DFT results

Compound, System, Theory, Remark, Separation of the two outermost atomic planes [Å], Height of the central anion above the average metal height [Å], 2D sheet polarization normal to the plane (positive toward the top) [pC/m], Voltage of the top-side vacuum with respect to the bottom-side vacuum [V]
"In2Se2Te monolayer, α-In2Se3 structure, selenium-indium-selenium-indium-tellurium from the bottom", "optimized from a polar initial structure, lower metal tetrahedrally and upper metal octahedrally coordinated", DFT-LDA, "not checked against measurements; rough, as the gap is nearly or fully closed", 6.82, 0.459, -7.35, -0.831